Task: estimate the r²SCAN result for BaAgO3 in Pm-3m.
Answer: theoretical density 6.94 g/cc, E_compound − E_competing phases 168 meV atom⁻¹, crystal binding energy relative to isolated atoms 3.90 eV/atom and total DOS at the Fermi energy 0.60 per eV per atom

Q: What does r2SCAN+rVV10 give for RbGeBr3 in R3c?
A: The theoretical density is 3.94 g/cc, the E_compound − E_competing phases is 17 meV atom⁻¹ and the crystal binding energy relative to isolated atoms is 3.04 eV/atom.